Within TASK, a near-interfacial O_i defect in a heterostructure of a-Al2O3 on bixbyite In2O3(001) (0.0 Å into the amorphous Al2O3 from interface 2, bonded to 2 Al + 1 O at charge +2, bonded to 4 In at charge -2) (remark: one site in one model; a metastable level in HSE06; its depth differs with its charge; the same calculation in HSE06 missed its lab check) is found to have an E(0/-1) − EV in bixbyite In2O3 of 2.19 eV.